DFT results

r²SCAN predicts that Ge2 La6 Se3 Si1 [C2/m, No. 12] has a cell parameter a of 19.20 angstrom, a cell length b of 4.393 angstrom and a cell length c of 8.818 angstrom.
WC gives the Be1 Te2 Zn1(010) surface [Cm, No. 8] (d_slab = 10.3 Å) an E_vac − E_CBM of 3.5 eV.
r²SCAN gives the point defect V_{At}^{0} (next to 3 K and 3 Rb) in At3 K1 Rb2 [P-3m1, No. 164] (24-atom host supercell, chemical potentials taken from the elemental phases) a defect formation enthalpy ΔH_f of 3.8 eV.
LDA predicts that the Hf1 N4 Ti2 Zr1(110) surface [P4mm, No. 99] (d_slab = 11.0 Å) (remark: doubtful: it includes the strain energy of another functional's geometry) has a surface energy σ of 1.7 J m⁻².